Simulation summary

## O-precovered Ru(0001) (0.25 ML, hcp sites, 2×2), Cl atom (in Cl4W; bonded to W) of reacted WCl6 (split into Cl4W (on O and Ru) and 2 × Cl (on Ru)), θ = 0.99 nm⁻²
r2SCAN+rVV10 results
remark: other products may be lower
Cl–W bond length: 2.33 angstrom
perpendicular height above the outermost heavy atom of the adsorbate-free substrate: 3.3 angstrom